Relaxed structures from a DFT study of NH2NH adsorbed on Ir(111) precovered with 1.9 hfac per nm²

They can include metastable forms and reference structures, such as a clean host or a free molecule. Learned potentials proposed many of the starting structures, and made any amorphous part.

A slab (C15F18H6Ir150N2O6), relaxed in rev-vdW-DF2 with the first 100 atoms held:
197
Lattice="13.643 0 0 -6.8215 11.8152 0 0 0 30" pbc="T T F"
Ir 1.364 0.788 6
Ir 4.093 0.788 6
Ir 6.821 0.788 6
Ir 9.55 0.788 6
Ir 12.279 0.788 6
Ir 0 3.151 6
Ir 2.729 3.151 6
Ir 5.457 3.151 6
Ir 8.186 3.151 6
Ir 10.914 3.151 6
Ir -1.364 5.514 6
Ir 1.364 5.514 6
Ir 4.093 5.514 6
Ir 6.822 5.514 6
Ir 9.55 5.514 6
Ir -2.729 7.877 6
Ir 0 7.877 6
Ir 2.729 7.877 6
Ir 5.457 7.877 6
Ir 8.186 7.877 6
Ir -4.093 10.24 6
Ir -1.364 10.24 6
Ir 1.364 10.24 6
Ir 4.093 10.24 6
Ir 6.822 10.24 6
Ir 0 0 8.228
Ir 2.729 0 8.228
Ir 5.457 0 8.228
Ir 8.186 0 8.228
Ir 10.914 0 8.228
Ir -1.364 2.363 8.228
Ir 1.364 2.363 8.228
Ir 4.093 2.363 8.228
Ir 6.822 2.363 8.228
Ir 9.55 2.363 8.228
Ir -2.729 4.726 8.228
Ir 0 4.726 8.228
Ir 2.729 4.726 8.228
Ir 5.457 4.726 8.228
Ir 8.186 4.726 8.228
Ir -4.093 7.089 8.228
Ir -1.364 7.089 8.228
Ir 1.364 7.089 8.228
Ir 4.093 7.089 8.228
Ir 6.821 7.089 8.228
Ir -5.457 9.452 8.228
Ir -2.729 9.452 8.228
Ir 0 9.452 8.228
Ir 2.729 9.452 8.228
Ir 5.457 9.452 8.228
Ir 0 1.575 10.456
Ir 2.729 1.575 10.456
Ir 5.457 1.575 10.456
Ir 8.186 1.575 10.456
Ir 10.914 1.575 10.456
Ir -1.364 3.938 10.456
Ir 1.364 3.938 10.456
Ir 4.093 3.938 10.456
Ir 6.822 3.938 10.456
Ir 9.55 3.938 10.456
Ir -2.729 6.301 10.456
Ir 0 6.301 10.456
Ir 2.729 6.301 10.456
Ir 5.457 6.301 10.456
Ir 8.186 6.301 10.456
Ir -4.093 8.665 10.456
Ir -1.364 8.665 10.456
Ir 1.364 8.665 10.456
Ir 4.093 8.665 10.456
Ir 6.821 8.665 10.456
Ir -5.457 11.027 10.456
Ir -2.729 11.027 10.456
Ir 0 11.027 10.456
Ir 2.729 11.027 10.456
Ir 5.457 11.027 10.456
Ir 1.364 0.788 12.684
Ir 4.093 0.788 12.684
Ir 6.821 0.788 12.684
Ir 9.55 0.788 12.684
Ir 12.279 0.788 12.684
Ir 0 3.151 12.684
Ir 2.729 3.151 12.684
Ir 5.457 3.151 12.684
Ir 8.186 3.151 12.684
Ir 10.914 3.151 12.684
Ir -1.364 5.514 12.684
Ir 1.364 5.514 12.684
Ir 4.093 5.514 12.684
Ir 6.822 5.514 12.684
Ir 9.55 5.514 12.684
Ir -2.729 7.877 12.684
Ir 0 7.877 12.684
Ir 2.729 7.877 12.684
Ir 5.457 7.877 12.684
Ir 8.186 7.877 12.684
Ir -4.093 10.24 12.684
Ir -1.364 10.24 12.684
Ir 1.364 10.24 12.684
Ir 4.093 10.24 12.684
Ir 6.822 10.24 12.684
Ir 5.449 0.002 14.896
Ir 4.087 2.343 14.92
Ir -1.354 2.365 14.88
Ir 1.378 2.366 14.93
Ir 6.806 2.356 14.904
Ir 9.551 2.38 14.903
Ir 0.002 4.727 14.896
Ir 2.725 4.725 14.898
Ir 5.449 4.731 14.881
Ir 8.189 4.734 14.899
Ir 10.902 4.737 14.915
Ir -1.361 7.07 14.937
Ir 1.368 7.085 14.881
Ir 4.079 7.092 14.931
Ir 6.824 7.104 14.934
Ir 9.545 7.086 14.912
Ir -2.746 9.446 14.927
Ir -0.002 9.444 14.877
Ir 2.75 9.461 14.908
Ir 5.461 9.459 14.911
Ir -6.809 11.797 14.928
Ir -4.09 11.807 14.911
Ir 1.377 11.809 14.9
Ir 4.098 11.809 14.898
Ir 8.186 9.446 14.978
Ir 8.183 1.577 17.042
Ir 10.927 1.6 17.046
Ir 6.795 3.938 17.048
Ir 0.012 11.016 17.043
Ir -0.034 1.607 17.06
Ir 5.468 1.608 17.127
Ir -1.381 3.939 17.064
Ir 1.354 3.889 17.125
Ir 4.099 3.929 17.069
Ir 9.563 3.912 17.127
Ir 5.425 6.25 17.061
Ir 0.021 6.336 17.142
Ir 6.815 8.615 17.118
Ir -4.047 8.682 17.114
Ir -1.314 8.68 17.057
Ir 1.373 8.707 17.052
Ir -5.497 11.044 17.113
Ir 2.699 11.04 17.12
Ir 2.711 1.547 17.195
Ir -2.72 6.314 17.178
Ir 2.718 6.332 17.152
Ir 8.163 6.257 17.159
Ir 4.115 8.665 17.177
Ir -2.675 11.026 17.154
Ir 5.43 11.068 17.16
N 1.367 6.067 18.742
O -3.645 8.284 19.05
C 2.579 0.575 19.117
N 1.357 4.671 19.124
C -3.462 6.913 19.106
O 6.281 8.484 19.057
C 4.999 9.004 19.11
O -5.326 11.529 19.058
O 5.628 1.325 19.217
O 9.245 3.912 19.213
C 8.767 6.282 19.239
C 5.149 10.545 19.243
O 2.853 11.303 19.21
C -2.974 11.503 19.237
H 1.367 6.703 19.553
C 5.079 0.296 19.695
H 0.507 4.439 19.659
H 2.201 4.425 19.662
C 8.657 4.915 19.699
C 4.012 11.314 19.703
H 8.109 6.967 19.793
H -3.218 10.582 19.786
H 6.068 10.779 19.799
F 4.299 6.969 20.188
F -1.35 7.314 20.188
C 2.34 1.501 20.322
F 1.124 2.106 20.263
C -2.513 6.625 20.287
C 4.275 8.32 20.288
F 3.27 2.498 20.418
F -2.187 5.306 20.388
F 2.967 8.689 20.382
F 6.606 5.309 20.848
F -1.02 10.14 20.824
C 11.002 0.423 20.933
F 12.174 1.096 20.855
C 7.76 4.607 20.922
C -1.006 11.49 20.906
F 7.089 0.083 20.971
F 10.007 1.314 21.022
F 7.459 3.304 20.998
F 2.38 0.812 21.484
F -3.087 6.983 21.46
F 4.864 8.642 21.465
F 5.19 0.03 22.052
F 8.399 4.969 22.058
F 4.199 11.497 22.064

A slab (C15F18H6Ir150N2O6), relaxed in rev-vdW-DF2 with the first 100 atoms held:
197
Lattice="13.643 0 0 -6.8215 11.8152 0 0 0 30" pbc="T T F"
Ir 1.364 0.788 6
Ir 4.093 0.788 6
Ir 6.821 0.788 6
Ir 9.55 0.788 6
Ir 12.279 0.788 6
Ir 0 3.151 6
Ir 2.729 3.151 6
Ir 5.457 3.151 6
Ir 8.186 3.151 6
Ir 10.914 3.151 6
Ir -1.364 5.514 6
Ir 1.364 5.514 6
Ir 4.093 5.514 6
Ir 6.822 5.514 6
Ir 9.55 5.514 6
Ir -2.729 7.877 6
Ir 0 7.877 6
Ir 2.729 7.877 6
Ir 5.457 7.877 6
Ir 8.186 7.877 6
Ir -4.093 10.24 6
Ir -1.364 10.24 6
Ir 1.364 10.24 6
Ir 4.093 10.24 6
Ir 6.822 10.24 6
Ir 0 0 8.228
Ir 2.729 0 8.228
Ir 5.457 0 8.228
Ir 8.186 0 8.228
Ir 10.914 0 8.228
Ir -1.364 2.363 8.228
Ir 1.364 2.363 8.228
Ir 4.093 2.363 8.228
Ir 6.822 2.363 8.228
Ir 9.55 2.363 8.228
Ir -2.729 4.726 8.228
Ir 0 4.726 8.228
Ir 2.729 4.726 8.228
Ir 5.457 4.726 8.228
Ir 8.186 4.726 8.228
Ir -4.093 7.089 8.228
Ir -1.364 7.089 8.228
Ir 1.364 7.089 8.228
Ir 4.093 7.089 8.228
Ir 6.821 7.089 8.228
Ir -5.457 9.452 8.228
Ir -2.729 9.452 8.228
Ir 0 9.452 8.228
Ir 2.729 9.452 8.228
Ir 5.457 9.452 8.228
Ir 0 1.575 10.456
Ir 2.729 1.575 10.456
Ir 5.457 1.575 10.456
Ir 8.186 1.575 10.456
Ir 10.914 1.575 10.456
Ir -1.364 3.938 10.456
Ir 1.364 3.938 10.456
Ir 4.093 3.938 10.456
Ir 6.822 3.938 10.456
Ir 9.55 3.938 10.456
Ir -2.729 6.301 10.456
Ir 0 6.301 10.456
Ir 2.729 6.301 10.456
Ir 5.457 6.301 10.456
Ir 8.186 6.301 10.456
Ir -4.093 8.665 10.456
Ir -1.364 8.665 10.456
Ir 1.364 8.665 10.456
Ir 4.093 8.665 10.456
Ir 6.821 8.665 10.456
Ir -5.457 11.027 10.456
Ir -2.729 11.027 10.456
Ir 0 11.027 10.456
Ir 2.729 11.027 10.456
Ir 5.457 11.027 10.456
Ir 1.364 0.788 12.684
Ir 4.093 0.788 12.684
Ir 6.821 0.788 12.684
Ir 9.55 0.788 12.684
Ir 12.279 0.788 12.684
Ir 0 3.151 12.684
Ir 2.729 3.151 12.684
Ir 5.457 3.151 12.684
Ir 8.186 3.151 12.684
Ir 10.914 3.151 12.684
Ir -1.364 5.514 12.684
Ir 1.364 5.514 12.684
Ir 4.093 5.514 12.684
Ir 6.822 5.514 12.684
Ir 9.55 5.514 12.684
Ir -2.729 7.877 12.684
Ir 0 7.877 12.684
Ir 2.729 7.877 12.684
Ir 5.457 7.877 12.684
Ir 8.186 7.877 12.684
Ir -4.093 10.24 12.684
Ir -1.364 10.24 12.684
Ir 1.364 10.24 12.684
Ir 4.093 10.24 12.684
Ir 6.822 10.24 12.684
Ir 5.449 0.002 14.896
Ir 4.087 2.343 14.92
Ir -1.354 2.365 14.88
Ir 1.378 2.366 14.93
Ir 6.806 2.356 14.904
Ir 9.551 2.38 14.903
Ir 0.002 4.727 14.896
Ir 2.725 4.725 14.898
Ir 5.449 4.731 14.881
Ir 8.189 4.734 14.899
Ir 10.902 4.737 14.915
Ir -1.361 7.07 14.937
Ir 1.368 7.085 14.881
Ir 4.079 7.092 14.931
Ir 6.824 7.104 14.934
Ir 9.545 7.086 14.912
Ir -2.746 9.446 14.927
Ir -0.002 9.444 14.877
Ir 2.75 9.461 14.908
Ir 5.461 9.459 14.911
Ir -6.809 11.797 14.928
Ir -4.09 11.807 14.911
Ir 1.378 11.809 14.9
Ir 4.098 11.809 14.898
Ir 8.186 9.446 14.978
Ir 8.183 1.577 17.042
Ir 10.927 1.6 17.046
Ir 6.795 3.938 17.048
Ir 0.012 11.016 17.043
Ir -0.034 1.607 17.06
Ir 5.468 1.608 17.127
Ir -1.381 3.939 17.064
Ir 1.354 3.889 17.125
Ir 4.099 3.929 17.069
Ir 9.563 3.912 17.127
Ir 5.425 6.25 17.061
Ir 0.021 6.336 17.142
Ir 6.815 8.614 17.118
Ir -4.047 8.682 17.114
Ir -1.314 8.68 17.057
Ir 1.373 8.707 17.052
Ir -5.497 11.044 17.113
Ir 2.699 11.04 17.12
Ir 2.711 1.547 17.195
Ir -2.72 6.314 17.177
Ir 2.718 6.332 17.153
Ir 8.163 6.257 17.159
Ir 4.115 8.665 17.177
Ir -2.675 11.026 17.154
Ir 5.43 11.068 17.16
N 1.366 6.068 18.742
O -3.644 8.284 19.049
C 2.578 0.575 19.116
N 1.357 4.671 19.124
C -3.461 6.913 19.105
O 6.282 8.485 19.057
C 4.999 9.004 19.11
O -5.326 11.529 19.058
O 5.627 1.324 19.217
O 9.245 3.912 19.213
C 8.768 6.282 19.239
C 5.149 10.545 19.242
O 2.853 11.302 19.21
C -2.975 11.503 19.237
H 1.367 6.703 19.553
C 5.078 0.295 19.694
H 0.507 4.439 19.659
H 2.201 4.425 19.662
C 8.657 4.915 19.698
C 4.012 11.313 19.703
H 8.11 6.967 19.793
H -3.219 10.582 19.786
H 6.069 10.779 19.798
F 4.3 6.969 20.189
F -1.35 7.314 20.188
C 2.34 1.501 20.322
F 1.124 2.106 20.263
C -2.513 6.624 20.287
C 4.276 8.32 20.288
F 3.269 2.498 20.417
F -2.187 5.306 20.388
F 2.967 8.688 20.382
F -1.026 10.139 20.827
C 11 0.421 20.935
F 12.178 1.084 20.867
C 7.759 4.606 20.921
F 6.61 5.316 20.853
C -1.006 11.488 20.906
F 7.091 0.077 20.967
F 10.012 1.321 21.015
F 7.451 3.305 20.991
F 2.38 0.813 21.484
F -3.087 6.982 21.46
F 4.864 8.643 21.465
F 5.193 0.035 22.052
F 8.403 4.959 22.058
F 4.181 11.495 22.066

A slab (C15F18H6Ir150N2O6), relaxed in rev-vdW-DF2 with the first 100 atoms held:
197
Lattice="13.643 0 0 -6.8215 11.8152 0 0 0 30" pbc="T T F"
Ir 1.364 0.788 6
Ir 4.093 0.788 6
Ir 6.821 0.788 6
Ir 9.55 0.788 6
Ir 12.279 0.788 6
Ir 0 3.151 6
Ir 2.729 3.151 6
Ir 5.457 3.151 6
Ir 8.186 3.151 6
Ir 10.914 3.151 6
Ir -1.364 5.514 6
Ir 1.364 5.514 6
Ir 4.093 5.514 6
Ir 6.822 5.514 6
Ir 9.55 5.514 6
Ir -2.729 7.877 6
Ir 0 7.877 6
Ir 2.729 7.877 6
Ir 5.457 7.877 6
Ir 8.186 7.877 6
Ir -4.093 10.24 6
Ir -1.364 10.24 6
Ir 1.364 10.24 6
Ir 4.093 10.24 6
Ir 6.822 10.24 6
Ir 0 0 8.228
Ir 2.729 0 8.228
Ir 5.457 0 8.228
Ir 8.186 0 8.228
Ir 10.914 0 8.228
Ir -1.364 2.363 8.228
Ir 1.364 2.363 8.228
Ir 4.093 2.363 8.228
Ir 6.822 2.363 8.228
Ir 9.55 2.363 8.228
Ir -2.729 4.726 8.228
Ir 0 4.726 8.228
Ir 2.729 4.726 8.228
Ir 5.457 4.726 8.228
Ir 8.186 4.726 8.228
Ir -4.093 7.089 8.228
Ir -1.364 7.089 8.228
Ir 1.364 7.089 8.228
Ir 4.093 7.089 8.228
Ir 6.821 7.089 8.228
Ir -5.457 9.452 8.228
Ir -2.729 9.452 8.228
Ir 0 9.452 8.228
Ir 2.729 9.452 8.228
Ir 5.457 9.452 8.228
Ir 0 1.575 10.456
Ir 2.729 1.575 10.456
Ir 5.457 1.575 10.456
Ir 8.186 1.575 10.456
Ir 10.914 1.575 10.456
Ir -1.364 3.938 10.456
Ir 1.364 3.938 10.456
Ir 4.093 3.938 10.456
Ir 6.822 3.938 10.456
Ir 9.55 3.938 10.456
Ir -2.729 6.301 10.456
Ir 0 6.301 10.456
Ir 2.729 6.301 10.456
Ir 5.457 6.301 10.456
Ir 8.186 6.301 10.456
Ir -4.093 8.665 10.456
Ir -1.364 8.665 10.456
Ir 1.364 8.665 10.456
Ir 4.093 8.665 10.456
Ir 6.821 8.665 10.456
Ir -5.457 11.027 10.456
Ir -2.729 11.027 10.456
Ir 0 11.027 10.456
Ir 2.729 11.027 10.456
Ir 5.457 11.027 10.456
Ir 1.364 0.788 12.684
Ir 4.093 0.788 12.684
Ir 6.821 0.788 12.684
Ir 9.55 0.788 12.684
Ir 12.279 0.788 12.684
Ir 0 3.151 12.684
Ir 2.729 3.151 12.684
Ir 5.457 3.151 12.684
Ir 8.186 3.151 12.684
Ir 10.914 3.151 12.684
Ir -1.364 5.514 12.684
Ir 1.364 5.514 12.684
Ir 4.093 5.514 12.684
Ir 6.822 5.514 12.684
Ir 9.55 5.514 12.684
Ir -2.729 7.877 12.684
Ir 0 7.877 12.684
Ir 2.729 7.877 12.684
Ir 5.457 7.877 12.684
Ir 8.186 7.877 12.684
Ir -4.093 10.24 12.684
Ir -1.364 10.24 12.684
Ir 1.364 10.24 12.684
Ir 4.093 10.24 12.684
Ir 6.822 10.24 12.684
Ir 0.009 0.006 14.902
Ir 2.724 0.009 14.918
Ir 10.924 0.007 14.941
Ir 1.367 2.349 14.895
Ir 12.271 2.349 14.914
Ir 4.086 2.373 14.941
Ir 6.826 2.365 14.902
Ir 9.543 2.354 14.907
Ir -0.006 4.734 14.885
Ir 2.732 4.726 14.879
Ir 5.467 4.72 14.909
Ir 8.189 4.708 14.915
Ir 10.901 4.72 14.907
Ir -4.072 7.073 14.92
Ir -1.357 7.096 14.868
Ir 4.09 7.09 14.89
Ir 6.814 7.079 14.92
Ir 0.005 9.448 14.907
Ir 2.71 9.443 14.91
Ir -5.453 9.463 14.892
Ir -2.733 9.454 14.884
Ir 5.455 9.469 14.91
Ir -1.354 11.806 14.918
Ir 1.349 11.812 14.934
Ir 1.37 7.091 14.97
Ir 5.449 1.567 17.049
Ir -1.348 3.931 17.034
Ir 1.326 3.931 17.03
Ir 2.739 11.018 17.047
Ir 0.018 1.592 17.141
Ir 2.754 1.563 17.136
Ir 8.159 1.579 17.149
Ir 10.94 1.581 17.108
Ir 4.056 3.934 17.124
Ir 6.834 3.951 17.105
Ir -2.711 6.332 17.137
Ir -0.014 6.27 17.081
Ir 2.73 6.261 17.138
Ir 5.514 6.35 17.126
Ir 8.223 6.303 17.069
Ir 6.841 8.641 17.061
Ir -4.106 8.674 17.063
Ir -1.401 8.701 17.106
Ir 4.083 8.662 17.06
Ir -2.75 11.005 17.069
Ir 5.45 10.974 17.107
Ir 9.573 3.925 17.194
Ir -5.471 11.006 17.214
Ir -0.004 11.034 17.16
Ir 1.368 8.656 17.338
N 3.654 5.23 18.743
O -1.174 6.568 18.843
C -1.019 7.974 19.037
O 5.959 10.852 19.045
O 10.79 2.111 19.055
C 9.709 2.964 19.116
N 4.873 5.922 19.117
C -6.406 11.369 19.118
C 0.27 1.098 19.232
O 2.57 1.854 19.222
C 8.436 2.069 19.243
O 6.678 3.716 19.213
O 0.326 10.732 19.161
C 0.444 8.264 19.258
C 1.015 9.588 19.318
H 3.135 4.881 19.561
H 5.514 5.277 19.613
C 1.404 1.86 19.702
C 7.225 2.685 19.712
H 4.663 6.758 19.68
H 8.682 1.162 19.808
H -0.655 1.341 19.776
H 0.977 7.48 19.808
F 2.962 10.836 19.974
F -3.181 7.937 20.079
C -1.912 8.383 20.221
F 7.921 9.354 20.221
C 9.924 3.911 20.315
F -2.522 4.518 20.265
C 2.189 9.771 20.291
C -5.721 10.701 20.326
F 5.452 1.281 20.415
F 8.97 4.874 20.394
F 3.003 8.679 20.355
F -1.95 9.716 20.396
F -4.442 11.109 20.484
F 0.099 3.533 20.783
C 6.436 2.079 20.895
C 1.208 2.783 20.927
F 2.263 3.63 21.08
F -1.423 7.834 21.368
F 9.869 3.209 21.482
F 1.709 9.982 21.537
F 7.257 11.012 21.471
F 5.854 3.062 21.619
F 7.213 1.351 21.71
F 1.095 2.062 22.055

A slab (C15F18H6Ir150N2O6), relaxed in rev-vdW-DF2 with the first 100 atoms held:
197
Lattice="13.643 0 0 -6.8215 11.8152 0 0 0 30" pbc="T T F"
Ir 1.364 0.788 6
Ir 4.093 0.788 6
Ir 6.821 0.788 6
Ir 9.55 0.788 6
Ir 12.279 0.788 6
Ir 0 3.151 6
Ir 2.729 3.151 6
Ir 5.457 3.151 6
Ir 8.186 3.151 6
Ir 10.914 3.151 6
Ir -1.364 5.514 6
Ir 1.364 5.514 6
Ir 4.093 5.514 6
Ir 6.822 5.514 6
Ir 9.55 5.514 6
Ir -2.729 7.877 6
Ir 0 7.877 6
Ir 2.729 7.877 6
Ir 5.457 7.877 6
Ir 8.186 7.877 6
Ir -4.093 10.24 6
Ir -1.364 10.24 6
Ir 1.364 10.24 6
Ir 4.093 10.24 6
Ir 6.822 10.24 6
Ir 0 0 8.228
Ir 2.729 0 8.228
Ir 5.457 0 8.228
Ir 8.186 0 8.228
Ir 10.914 0 8.228
Ir -1.364 2.363 8.228
Ir 1.364 2.363 8.228
Ir 4.093 2.363 8.228
Ir 6.822 2.363 8.228
Ir 9.55 2.363 8.228
Ir -2.729 4.726 8.228
Ir 0 4.726 8.228
Ir 2.729 4.726 8.228
Ir 5.457 4.726 8.228
Ir 8.186 4.726 8.228
Ir -4.093 7.089 8.228
Ir -1.364 7.089 8.228
Ir 1.364 7.089 8.228
Ir 4.093 7.089 8.228
Ir 6.821 7.089 8.228
Ir -5.457 9.452 8.228
Ir -2.729 9.452 8.228
Ir 0 9.452 8.228
Ir 2.729 9.452 8.228
Ir 5.457 9.452 8.228
Ir 0 1.575 10.456
Ir 2.729 1.575 10.456
Ir 5.457 1.575 10.456
Ir 8.186 1.575 10.456
Ir 10.914 1.575 10.456
Ir -1.364 3.938 10.456
Ir 1.364 3.938 10.456
Ir 4.093 3.938 10.456
Ir 6.822 3.938 10.456
Ir 9.55 3.938 10.456
Ir -2.729 6.301 10.456
Ir 0 6.301 10.456
Ir 2.729 6.301 10.456
Ir 5.457 6.301 10.456
Ir 8.186 6.301 10.456
Ir -4.093 8.665 10.456
Ir -1.364 8.665 10.456
Ir 1.364 8.665 10.456
Ir 4.093 8.665 10.456
Ir 6.821 8.665 10.456
Ir -5.457 11.027 10.456
Ir -2.729 11.027 10.456
Ir 0 11.027 10.456
Ir 2.729 11.027 10.456
Ir 5.457 11.027 10.456
Ir 1.364 0.788 12.684
Ir 4.093 0.788 12.684
Ir 6.821 0.788 12.684
Ir 9.55 0.788 12.684
Ir 12.279 0.788 12.684
Ir 0 3.151 12.684
Ir 2.729 3.151 12.684
Ir 5.457 3.151 12.684
Ir 8.186 3.151 12.684
Ir 10.914 3.151 12.684
Ir -1.364 5.514 12.684
Ir 1.364 5.514 12.684
Ir 4.093 5.514 12.684
Ir 6.822 5.514 12.684
Ir 9.55 5.514 12.684
Ir -2.729 7.877 12.684
Ir 0 7.877 12.684
Ir 2.729 7.877 12.684
Ir 5.457 7.877 12.684
Ir 8.186 7.877 12.684
Ir -4.093 10.24 12.684
Ir -1.364 10.24 12.684
Ir 1.364 10.24 12.684
Ir 4.093 10.24 12.684
Ir 6.822 10.24 12.684
Ir 2.744 0.008 14.923
Ir 5.451 0.014 14.91
Ir 1.379 2.349 14.912
Ir 12.257 2.349 14.903
Ir 4.101 2.375 14.945
Ir 6.816 2.357 14.915
Ir 9.553 2.357 14.94
Ir -0.004 4.723 14.865
Ir 2.738 4.726 14.871
Ir 5.467 4.729 14.886
Ir 8.199 4.725 14.922
Ir 10.902 4.725 14.904
Ir -4.088 7.083 14.907
Ir -1.378 7.086 14.903
Ir 1.379 7.078 14.912
Ir 4.098 7.098 14.922
Ir 6.824 7.077 14.927
Ir -5.44 9.443 14.905
Ir -2.742 9.458 14.928
Ir -0.008 9.469 14.904
Ir 2.733 9.45 14.908
Ir 5.449 9.453 14.913
Ir 1.356 11.799 14.937
Ir 4.081 11.803 14.898
Ir 6.814 11.803 14.893
Ir 0.006 1.584 17.05
Ir 1.31 3.925 17.042
Ir -1.334 3.951 17.044
Ir 1.343 8.625 17.049
Ir 2.698 1.569 17.132
Ir 8.164 1.573 17.066
Ir 10.938 1.598 17.105
Ir 6.829 3.937 17.075
Ir 9.519 3.929 17.128
Ir 4.057 3.972 17.119
Ir -0.001 6.291 17.066
Ir 2.67 6.27 17.137
Ir 5.511 6.323 17.116
Ir -1.363 8.627 17.052
Ir -4.112 8.698 17.123
Ir 4.098 8.671 17.111
Ir 6.814 8.703 17.053
Ir -5.47 11.035 17.072
Ir 0.006 10.989 17.114
Ir 5.459 1.624 17.177
Ir -2.696 6.277 17.174
Ir 8.195 6.327 17.182
Ir -2.697 11.024 17.197
Ir 2.716 11.008 17.157
Ir 5.466 11.054 17.189
N 3.607 5.265 18.726
O 11.357 1.219 19.038
O -4.558 8.28 19.049
N 4.804 5.985 19.103
C 8.919 6.916 19.11
O -0.482 10.886 19.055
C -1.778 11.36 19.122
C 4.729 11.67 19.105
O 2.829 1.794 19.233
O 9.823 3.913 19.207
C -3.305 6.27 19.242
O 3.838 8.673 19.217
C 5.146 1.094 19.259
C 3.318 11.028 19.256
H 3.059 4.957 19.541
H 4.562 6.865 19.589
C 3.98 1.8 19.741
C 10.386 4.91 19.733
H 5.421 5.396 19.679
C 3.219 9.671 19.708
H 6.041 1.337 19.849
H -2.671 6.942 19.833
H 2.669 11.706 19.823
F -0.005 0.295 20.201
C 8.007 6.634 20.32
F 6.894 7.406 20.307
F -2.27 9.321 20.27
C -2.434 10.659 20.329
C 5.676 11.395 20.292
F 7.584 5.333 20.372
F 6.012 10.088 20.394
F -3.754 10.929 20.435
F 1.361 8.406 20.481
F -1.228 4.047 20.58
F 5.231 3.455 20.919
C 2.307 9.284 20.892
C 4.119 2.664 21.016
C -2.421 4.553 20.986
F 3.059 3.486 21.181
F 1.695 10.339 21.448
F 8.65 6.877 21.485
F -1.846 11.074 21.486
F 5.071 11.742 21.462
F 10.6 3.627 21.731
F -2.173 5.63 21.756
F 3.051 8.668 21.844
F 4.245 1.916 22.118
